Simulation summary

Crystal & Space group & Case & Theory & Remark & Result & observed \\
\hline
Ni & Fm-3m & V substituting for Ni, 1 in 27 & BEEF-vdW & doubtful & density of states within about 0.4 eV of the Fermi energy 1.481 states/eV per atom; spin polarization P close to the Fermi level -57.07 %; total magnetization of the cell 12.55 Bohr magnetons; maximum local spin moment 0.613 Bohr magnetons & - \\
strontium calcium zinc silicide SrCaZn$_{2}$Si$_{2}$ & P$\bar{3}$m1, #164 & neutral Zn on the Si site (ZnSi), calculated in a cell of 24 atoms & HSE12s & - & density of states within about 0.4 eV of the Fermi energy 0.245 states/eV per atom & - \\
Ra2SrPtO6 & Fm-3m & Cs substituting for Ra, 1 in 8 & BEEF-vdW & - & density of states within about 0.4 eV of the Fermi energy 0.744 states/eV per atom & - \\
Cu3Au-type Pt$_{3}$Mn & - & - & DFT-LDA & - & density of states within about 0.4 eV of the Fermi energy 0.913 states/eV per atom; spin polarization P close to the Fermi level 44.12 %; maximum local spin moment 3.604 Bohr magnetons & ordered moment = 3.6 μB (Cu3Au type, for Mn, 77 K, neutron diffraction and magnetization) \\
L10 MnNi & P4/mmm & - & BEEF-vdW & - & density of states within about 0.4 eV of the Fermi energy 0.733 states/eV per atom; spin polarization P close to the Fermi level -53.00 %; maximum local spin moment 3.470 Bohr magnetons; magnetocrystalline anisotropy per atom (positive favours an easy axis over an easy plane) 0.000 meV per atom; K$_{u}$ 0.004 MJ/m³; orbital moment m$_{orb}$ of the most strongly magnetic element 0.011 Bohr magnetons & - \\
ZrPd6In & P4/mmm & Nb substituting for Zr, 1 in 4 & DFT (PBEsol) & doubtful: the average over energy may be far from the value at the Fermi level itself, and can even change the other way & density of states within about 0.4 eV of the Fermi energy 0.412 states/eV per atom & - \\
Y2CrCo2Al & C2/m & - & TASK & - & density of states within about 0.4 eV of the Fermi energy 0.808 states/eV per atom; spin polarization P close to the Fermi level -25.29 %; maximum local spin moment 3.485 Bohr magnetons & - \\
vanadium tantalum niobium carbide V$_{3}$Ta$_{2}$NbC$_{6}$ & P4mm, #99 & neutral vanadium vacancy (Vac$_{V}$) (site 3 of 3), calculated in a cell of 48 atoms & r2SCAN+D3(BJ) & - & density of states within about 0.4 eV of the Fermi energy 0.399 states/eV per atom & - \\
Bi$_{4}$Sc$_{4}$TeSe$_{3}$ & I4mm, #107 & - & r2SCAN meta-GGA & - & density of states within about 0.4 eV of the Fermi energy 0.278 states/eV per atom & - \\
Ti4AlCN2 & P63/mmc & Pb substituting for Al, 25% Pb & DFT (PBEsol) & - & density of states within about 0.4 eV of the Fermi energy 0.414 states/eV per atom & - \\
LiCu$_{3}$ intermetallic & R$\bar{3}$m, #166 & - & r2SCAN meta-GGA & - & density of states within about 0.4 eV of the Fermi energy 0.268 states/eV per atom & - \\
Nb5V3C3N5 & P3m1 & O substituting for C (next to 6 V), 16.7% O & r2SCAN meta-GGA & - & density of states within about 0.4 eV of the Fermi energy 0.445 states/eV per atom & - \\
SrAg$_{2}$InGa intermetallic & Imm2, #44 & - & HSE06 hybrid DFT & - & density of states within about 0.4 eV of the Fermi energy 0.377 states/eV per atom & - \\
Nb$_{2}$IrRh intermetallic & P4/mmm, #123 & Ni at the Rh position (NiRh), 25% Ni substitution & DFT (PBEsol) & - & density of states within about 0.4 eV of the Fermi energy 0.807 states/eV per atom & - \\
ScAg$_{8}$ intermetallic & I4/mmm, #139 & neutral Sc on the Ag site (ScAg) (next to 11 Ag and 1 Sc), calculated in a cell of 27 atoms & HSE06 hybrid DFT & - & density of states within about 0.4 eV of the Fermi energy 0.415 states/eV per atom & - \\
Ni$_{6}$Co$_{5}$Al intermetallic & Immm, #71 & - & DFT (PBEsol) & - & density of states within about 0.4 eV of the Fermi energy 1.114 states/eV per atom; spin polarization P close to the Fermi level -63.23 %; maximum local spin moment 1.681 Bohr magnetons & - \\
lanthanum silver copper germanide La$_{2}$AgCu$_{4}$Ge$_{3}$ & P$\bar{4}$m2, #115 & neutral Ge on the Cu site (GeCu) (site 2 of 3), calculated in a cell of 30 atoms & HSE06 hybrid DFT & - & density of states within about 0.4 eV of the Fermi energy 0.338 states/eV per atom & - \\
infinite-layer NiLaO$_{2}$ & - & Ce at the La position (CeLa), 1 in every 8 substituted & DFT (PBEsol) & - & density of states within about 0.4 eV of the Fermi energy 0.510 states/eV per atom; spin polarization P close to the Fermi level 22.49 %; maximum local spin moment 0.472 Bohr magnetons & - \\
yttrium rhodium nickel boride YRh$_{2}$NiB & P2/m, #10 & - & r2SCAN meta-GGA & - & density of states within about 0.4 eV of the Fermi energy 0.140 states/eV per atom & - \\
niobium vanadium selenide Nb$_{3}$VSe$_{8}$ & Imm2, #44 & - & r2SCAN+D3(BJ) & - & density of states within about 0.4 eV of the Fermi energy 0.298 states/eV per atom; spin polarization P close to the Fermi level -36.68 %; maximum local spin moment 1.431 Bohr magnetons & - \\
silver copper gallium sulfide AgCu$_{2}$GaS$_{4}$ & Fmm2, #42 & - & r2SCAN meta-GGA & - & density of states within about 0.4 eV of the Fermi energy 0.583 states/eV per atom & - \\
TiTa$_{2}$Ru$_{6}$Al$_{3}$ intermetallic & P$\bar{3}$m1, #164 & neutral Ru vacancy (VRu) (next to 4 Al and 4 Ta), calculated in a cell of 36 atoms & r2SCAN meta-GGA & - & density of states within about 0.4 eV of the Fermi energy 0.451 states/eV per atom & - \\
Ni6HfGe4 & P-6m2 & Fe substituting for Ni (11-fold site), 1 in 18 & HSE06 hybrid DFT & - & density of states within about 0.4 eV of the Fermi energy 0.341 states/eV per atom & - \\
Ni2CuTe6 & C2/m & - & r2SCAN+rVV10 & - & density of states within about 0.4 eV of the Fermi energy 0.540 states/eV per atom & - \\
Cu$_{2}$SiTe$_{4}$ & P$\bar{4}$2m, #111 & - & r2SCAN meta-GGA & - & density of states within about 0.4 eV of the Fermi energy 0.652 states/eV per atom & - \\
RhCo$_{2}$Ni intermetallic & P4mm, #99 & neutral Rh on the Co site (RhCo) (next to 8 Co and 4 Ni), calculated in a cell of 32 atoms & r2SCAN meta-GGA & - & density of states within about 0.4 eV of the Fermi energy 0.942 states/eV per atom; spin polarization P close to the Fermi level -58.84 %; total magnetization of the cell 42.73 Bohr magnetons; maximum local spin moment 2.042 Bohr magnetons & - \\
V2Nb2C3Si & P3m1 & Ti substituting for V (site 3 of 4), 8.33% Ti & r2SCAN meta-GGA & - & density of states within about 0.4 eV of the Fermi energy 0.510 states/eV per atom & - \\
ZnCa$_{2}$NAs & P4/mmm, #123 & P at the As position (PAs), 25% P substitution & r2SCAN meta-GGA & - & density of states within about 0.4 eV of the Fermi energy 0.090 states/eV per atom & - \\
SrPt$_{2}$Zn$_{4}$ intermetallic & P4$_{2}$/mnm, #136 & neutral Pt vacancy (VPt), calculated in a cell of 28 atoms & AM05 & - & density of states within about 0.4 eV of the Fermi energy 0.315 states/eV per atom & - \\
IrRh$_{5}$Al$_{6}$ intermetallic & C2/m, #12 & Zn at the Al position (ZnAl) (next to 2 Ir and 6 Rh), 1 in every 18 substituted & r2SCAN meta-GGA & - & density of states within about 0.4 eV of the Fermi energy 0.269 states/eV per atom & - \\
Si7C5Ge2 & Imm2 & - & DFT-LDA & - & density of states within about 0.4 eV of the Fermi energy 0.123 states/eV per atom & - \\
NbMoCr2C2 & P4mm & - & DFT-LDA & - & density of states within about 0.4 eV of the Fermi energy 0.662 states/eV per atom & - \\